When a surface W atom (bonded to 10 W, and to 2 Si of the adsorbate; level with the adsorbate-free surface's top heavy atom) beside reacted Si2Cl6 (split into ClSi (on W), Cl2Si (on W) and 3 × Cl (on W)) on bare W(110) (coverage 0.88 per nm²) is calculated with PBEsol ΔSCF on r2SCAN+rVV10 geometries (remark: its lab check passed, but had no case like this; other products may be lower), the W 4f7/2 core-level binding energy relative to EF (calibrated against one experimental peak) is 30.98 eV and the W 4f7/2 CLS relative to the substrate component is -0.41 eV.